## wurtzite gallium(III) nitride, defect pair of substitutional cadmium on the gallium site and substitutional tin on the gallium site, charge +1, spin 1/2, about Cs symmetry, nucleus: N with 3 Ga at 1.90 to 1.92 Å and 1 Cd at 2.13 Å, 3.57 Å from the atom with the most spin, mean of 2 alike
DD-PBE0 on HSE06 geometries results
¹⁴N isotropic hyperfine coupling constant: 1.53 MHz
¹⁴N anisotropic hyperfine constant b (A∥ = a + 2b): 3.18 MHz
¹⁴N nuclear quadrupole coupling constant: 0.71 MHz
spin density integrated over the atom's Voronoi cell: 0.059 electrons

## boron nitride (F$\bar{4}$3m, No. 216), substitutional cobalt on the boron site, charge -1, spin 3/2, about Td symmetry, nucleus: N with 3 B at 1.50 Å and 1 Co at 1.82 Å, 1.82 Å from the atom with the most spin, mean of 4 alike
PBEsol on HSE06 geometries results
¹⁴N isotropic hyperfine coupling constant: 1.05 MHz
¹⁴N anisotropic hyperfine constant b (A∥ = a + 2b): 2.13 MHz
¹⁴N nuclear quadrupole coupling constant: -1.59 MHz
spin density integrated over the atom's Voronoi cell: 0.127 electrons

## wurtzite aluminum nitride (P6$_{3}$mc, No. 186), defect pair of substitutional oxygen on the nitrogen site and substitutional zirconium on the aluminum site, charge +1, spin 1/2, about Cs symmetry, nucleus: N with 4 Al at 1.90 to 2.00 Å and 1 Zr at 2.69 Å, 2.69 Å from the atom with the most spin
r²SCAN on HSE06 geometries results
remark: in a test radical the isotropic part was over 25% off the all-electron value
¹⁴N isotropic hyperfine coupling constant: 3.89 MHz
¹⁴N anisotropic hyperfine constant b (A∥ = a + 2b): 0.86 MHz